First-principles data

With harmonic transition-state theory on rev-vdW-DF2, we obtain for WO2Cl2* → WOCl2* + O* over Si-terminated tetragonal WSi2(112) in the presence of 4.8 CH3 per nm² (surface cell area 1.24 nm²) (remark: this method missed its lab check on clean surfaces' barriers; the saddle has no imaginary mode on a rigid slab; the surface itself rearranges; the layer rearranges into a higher form than its reference, and a lower one may exist; may be too fast, as any rise to the separated fragments isn't counted) a log10 of the reaction probability per collision from the gas (300 °C, if the layer doesn't block it) of 0.0.
Calculations on the surface reaction RuCl2(CO)3(ad) → RuCl2(CO)2(ad) + CO(ad) on Al-terminated RuAl(100) after deposition of 14.9 Al atoms/nm² (surface cell area 1.07 nm²) with harmonic transition-state theory on r²SCAN+rVV10//rev-vdW-DF2 (remark: the same calculation in rev-vdW-DF2 missed its lab check on clean surfaces' barriers; the layer is metastable; only an estimate, as no saddle converged; may be too fast, as any rise to the separated fragments isn't counted; further bonds break past the saddle) yield a log10 of the reaction probability per collision from the gas (300 °C) of 0.0.
Calculations on the elementary step Al(CH3)Cl2* + * → Al(CH3)Cl* + Cl* on Co(0001) with harmonic transition-state theory on r²SCAN+rVV10//rev-vdW-DF2 (remark: the same calculation in rev-vdW-DF2 missed its lab check on barriers; further bonds break past the saddle) yield a log10 of the reaction probability per collision from the gas (300 °C) of 0.0.
With harmonic transition-state theory on rev-vdW-DF2, we obtain for the reaction HCOOH* → HCO* + OH* on Mo(321) precovered with 1.2 C6H6 per nm² (1.67 nm² cell) (remark: this method missed its lab check on clean surfaces' barriers; any barrier to entering the layer is left out) a log10 of the reaction probability per collision from the gas (300 °C, if the layer doesn't block it) of 0.0.
Calculations on the step SiH3N(CH3)2* → SiH2N(CH3)2* + H* on Cp-precovered NiSi(111) (Ni/Si termination, 1.9 Cp nm⁻²) (surface cell area 1.54 nm²) with harmonic transition-state theory on rev-vdW-DF2 (remark: this method missed its lab check on clean surfaces' barriers; the saddle has no imaginary mode on a rigid slab; any barrier to entering the layer is left out; the saddle is mainly another motion than the bond's breaking; may be too fast, as any rise to the separated fragments isn't counted) yield a log10 of the reaction probability per collision from the gas (300 °C, if the layer doesn't block it) of -1.0.
Calculations on Si3H8(ads) → SiH3SiH2(ads) + SiH3(ads) on HfSi(210) (Si termination, cell axes b < c < a) with harmonic transition-state theory on RPBE//rev-vdW-DF2 yield a log10 of the reaction probability per collision from the gas (300 °C) of -0.1.
Calculations on the reaction Rh(CH2CHCH2)(CO)2* → Rh(CO)2* + CH2CHCH2* on Si-terminated MnP-type RhSi(011) (axes b < a < c) precovered with 12.6 H per nm² (surface cell area 1.58 nm²) with harmonic transition-state theory on optB88-vdW//rev-vdW-DF2 (remark: the same calculation in rev-vdW-DF2 missed its lab check on clean surfaces' barriers; the surface itself rearranges; the layer rearranges into a higher form than its reference, and a lower one may exist; only an estimate, as no saddle converged; may be too fast, as any rise to the separated fragments isn't counted) yield a log10 of the reaction probability per collision from the gas (300 °C, if the layer doesn't block it) of 0.0.
With harmonic transition-state theory on RPBE//rev-vdW-DF2, we obtain for the reaction Cu(P(CH3)3)(acac)* → Cu(P(CH3)3)* + acac* on Al-terminated θ-CuAl2(001) precovered with 5.5 CH3 per nm² (1.83 nm² cell, acac: acetylacetonate) (remark: the surface itself rearranges; the layer rearranges into a higher form than its reference, and a lower one may exist; only an estimate, as no saddle converged; may be too fast, as any rise to the separated fragments isn't counted) a log10 of the reaction probability per collision from the gas (300 °C, if the layer doesn't block it) of -13.8.
With harmonic transition-state theory on RPBE//rev-vdW-DF2, we obtain for the reaction Ir(EtCp)(cod)* → Ir(cyclo[C(CHCH3)CHCHCHCH])(cod)* + H* on Ir(211) precovered with 5.5 H per nm² (1.82 nm² cell, cod: 1,5-cyclooctadiene) (remark: any barrier to entering the layer is left out; may be too fast, as any rise to the separated fragments isn't counted) a log10 of the reaction probability per collision from the gas (300 °C, if the layer doesn't block it) of -21.0.
With harmonic transition-state theory on rev-vdW-DF2, we obtain for the reaction SiH3N(CH3)2* → N(CH3)2* + SiH3* on Si-terminated tetragonal MoSi2(112) precovered with 19.4 Mo per nm² (surface cell area 1.24 nm²) (remark: this method missed its lab check on clean surfaces' barriers; the barrier may be too high, as the path starts above the reactants' lowest state; the surface itself rearranges; the layer rearranges into a higher form than its reference, and a lower one may exist; may be too fast, as any rise to the separated fragments isn't counted) a log10 of the reaction probability per collision from the gas (300 °C) of 0.0.
With harmonic transition-state theory on optB88-vdW//rev-vdW-DF2, we obtain for AlH(CH3)2* dissociation to Al(CH3)2* and H* on the Al/Ni-terminated NiAl(110) surface with 22.4 preadsorbed Ni atoms per nm² (surface cell area 0.94 nm²) (remark: the same calculation in rev-vdW-DF2 missed its lab check on clean surfaces' barriers) a log10 of the reaction probability per collision from the gas (300 °C) of 0.0.
With harmonic transition-state theory on optB88-vdW//rev-vdW-DF2, we obtain for the reaction SiHCl3* → SiCl3* + H* on Si-terminated NbSi2(10-12) precovered with 3.9 CH3O per nm² (1.53 nm² cell) (remark: the same calculation in rev-vdW-DF2 missed its lab check on clean surfaces' barriers; the saddle is mainly another motion than the bond's breaking; may be too fast, as any rise to the separated fragments isn't counted) a log10 of the reaction probability per collision from the gas (300 °C, if the layer doesn't block it) of -0.7.
Calculations on the reaction Si3H8* → SiH3SiH2* + SiH3* on Si-terminated C54-TiSi2(111) precovered with 3.9 (Cp) per nm² (surface cell area 1.82 nm²) with harmonic transition-state theory on optB88-vdW//rev-vdW-DF2 (remark: the same calculation in rev-vdW-DF2 missed its lab check on clean surfaces' barriers; the layer has a lower arrangement that the search missed; the saddle has no imaginary mode on a rigid slab; the layer rearranges into a higher form than its reference, and a lower one may exist; DFT didn't follow the whole path) yield a log10 of the reaction probability per collision from the gas (300 °C, if the layer doesn't block it) of -22.9.
Calculations on Rh(CH2CHCH2)(CO)2* ⟶ Rh(CO)2* + CH2CHCH2* on Al/Rh-terminated RhAl(110) with a CH3 areal density of 5.9 per nm² (surface cell area 1.01 nm²) with harmonic transition-state theory on RPBE//rev-vdW-DF2 (remark: the barrier may be too high, as the path starts above the reactants' lowest state; the layer rearranges into a higher form than its reference, and a lower one may exist; the saddle is mainly another motion than the bond's breaking; may be too fast, as any rise to the separated fragments isn't counted) yield a log10 of the reaction probability per collision from the gas (300 °C, if the layer doesn't block it) of -27.6.
Calculations on HCOOH* → COOH* + H* on Ru(0001) already carrying 11.8 × 10¹⁴ F adatoms/cm² (surface cell area 1.02 nm²) with harmonic transition-state theory on rev-vdW-DF2 (remark: this method missed its lab check on clean surfaces' barriers; any barrier to entering the layer is left out) yield a log10 of the reaction probability per collision from the gas (300 °C, if the layer doesn't block it) of -6.2.
With harmonic transition-state theory on r²SCAN+rVV10//rev-vdW-DF2, we obtain for the Ti(CH3)Cl3* → Ti(CH2)Cl3* + H* step on Al-terminated Al3Ti(110) at a C2H5 precoverage of 5.7 nm⁻² (surface cell area 1.4 nm²) (remark: the same calculation in rev-vdW-DF2 missed its lab check on clean surfaces' barriers; the layer rearranges into a higher form than its reference, and a lower one may exist; a lower path may have been missed; may be too fast, as any rise to the separated fragments isn't counted) a log10 of the reaction probability per collision from the gas (300 °C, if the layer doesn't block it) of -17.0.